Calculated properties

At the LAK on r2SCAN geometries level, a Ga atom (bonded to 4 O; 3.55 Å from the defect) at interstitial H (charge -1; as H on metal; nearest metals Zn at 1.7 Å, In at 1.9 Å, Zn at 2.4 Å, In at 3.1 Å and Ga at 3.5 Å) in amorphous InGaZnO4 (remark: such values missed their lab check; a learned potential made the glass; usually not the lowest form at this charge) shows a NQCC C_Q for Ga-71 of -13.1 MHz.

According to RPBE//r2SCAN+rVV10, the etch step (*CH2)(*O)2SiF + CH3F(g) → (*O)2SiF2 + *CH2(CH3) (CH3F breaking the Si-C back bond; CH2 in place of one of the site's O neighbours) on α-cristobalite SiO2(101) with 4.9 Q3 silanols per nm² (cell area 1.63 nm²) (remark: not checked against measurements) has an initial-state adsorption energy E_ads (negative values indicate binding) of -0.04 eV.

According to PBE0-D3(BJ)//ωB97X-D3(BJ), the gas-phase dissociation pyrrolidine → NC4H8 + H (remark: not checked against measurements) has a bond dissociation energy (BDE) at 0 K of 3.67 eV.

At the ωB97M-V//ωB97X-D3(BJ) level, gaseous GeH3(CF3) (name: (trifluoromethyl)germane) shows a F 2p character of the vertically ionized orbital of 40 %, a Ge 4p character of the vertically ionized orbital of 23 %, a C 2p character of the vertically ionized orbital of 16 %, a H 1s character of the vertically ionized orbital of 9 %, a C 2s character of the vertically ionized orbital of 7 % and a contribution from outside the free atoms' occupied shells to the orbital emptied by vertical ionisation of 5 %.

At the r2SCAN+rVV10//rev-vdW-DF2 level, F adatom on Mo(110) precovered with 11.6 C atoms per nm² (A = 1.12 nm²) (remark: the same calculation in rev-vdW-DF2 missed its lab check on clean surfaces; the surface itself rearranges; the layer rearranges into a lower form than its reference; the search may have missed a lower arrangement of the layer; may include a further rebuilding of the surface) shows an adsorption energy E_ads (negative = bound) of -5.50 eV and a ΔE_ads relative to the clean surface (positive = weaker adsorption) of -0.35 eV.

According to DFT-r2SCAN, P_Si in CoSi [P213, cubic] (remark: not checked against measurements) has a relative formation energy of P (most stable site = 0) under extreme Co-rich conditions, at which a native defect forms at no energy cost of 0.00 eV, a relative formation energy of P (most stable site = 0) under extreme Si-rich conditions, at which a native defect forms at no energy cost of 0.00 eV and a defect formation energy relative to the lowest-energy P site, with chemical potentials halfway between their extremes of 0.00 eV.

According to LAK on r2SCAN geometries, heavily Sn-doped In2O3 (Ia-3) with 3.12% substitution on the In sublattice (9.5×10²⁰ cm⁻³) (ordered array of neutral impurities, 6 nearest-neighbor O, pure host's r2SCAN lattice, local symmetry -3, spin-orbit coupling neglected) (remark: not checked against measurements; another form is close in energy, and other methods may prefer it) has a zone-folding-corrected Fermi velocity ratio vF(doped)/vF(undoped band) of 1, an unfolded-band spectral weight at kF of 98 %, a site-projected band weight on Sn (Fermi surface) of 2.8 % and a site-projected band weight at the Fermi surface (replaced atom, before doping) of 1.8 %.

According to r2SCAN with semicore states, an O atom (bonded to 1 Ga and 2 Zn at 1.84 to 1.97 Å) in amorphous In-Ga-Zn oxide (In:Ga:Zn = 1:1:2) (defect-free, quenched sample 3) (remark: such values missed their lab check; a learned potential made the glass) has a ¹⁷O NMR quadrupolar coupling parameter C_Q of 6.22 MHz.